| crystal | symmetry | case | functional | atomic volume [Å3/atom] |
|---|---|---|---|---|
| AsCa2ClMg2Se2 | Imm2, no. 44 | - | PET-MAD-S 1.6 (machine-learned potential) | 24 |
| CdGa2Zr | P4/mmm, no. 123 | - | vdW-DF2 | 21 |
| Ga3Hf2N3Zr4 | P1, no. 1 | - | r²SCAN | 16 |
| TiW5Si4 | P4/mmm | - | MACE-MPA-0 (machine-learned potential) | 15 |
| RhSeY | F-43m, no. 216 | - | GGA-PBEsol | 20 |
| AsBa2PSc2 | Imma, no. 74 | - | HSE03 | 33 |
| TiZnZr | I4mm, no. 107 | - | GGA-PBEsol | 18 |
| NS | P21/c | at 1.5 GPa | rev-vdW-DF2 | 15 |